* EuS (europium sulfide) (space group Fm-3m, cubic), (110) surface plane, 12.1 Å slab: DFT (r2SCAN) (remark: doubtful: it includes the strain energy of another functional's geometry) surface energy 1.0 J/m2
* SmCd (space group Pm-3m, cubic): DFT (r2SCAN) (remark: doubtful: it includes the strain energy of another functional's geometry) formation energy -0.3 eV/atom
* MgCoO2 (space group Pmn21): PBE+U (remark: not the ground state) net magnetic moment 0.8 μB/atom
* Al4P3As (space group Cm, monoclinic), neutral P vacancy defect (site 3 of 3), 32-atom host supercell: DFT (PBEsol) (remark: doubtful: the moment doesn't fit the electron count, so bands are partly filled on this k-mesh) net spin moment of the cell 0.667 μB, largest spin moment on one atom 0.054 μB